| compound | space group | functional | bulk modulus [GPa] |
|---|---|---|---|
| MgNi₄Ga₃ | R3̄m | r2SCAN | 149 |
| FePd₅Zn₄ | P4/mmm | r2SCAN | 157 |
| SrMn₂Sb₂ | P3̄m1 | r2SCAN+rVV10 | 46 |
| Nb₄ZnC₂S | P6̄m2 | r2SCAN | 178 |
| RbPrSe2 | R-3m | r2SCAN+rVV10 | 38 |
| Zr₆AgAu | Pm3̄ | r2SCAN | 114 |
| BaPd₅Si₂ | Immm | r2SCAN | 95 |
| Y₃GeS₂ | P3̄m1 | r2SCAN | 80 |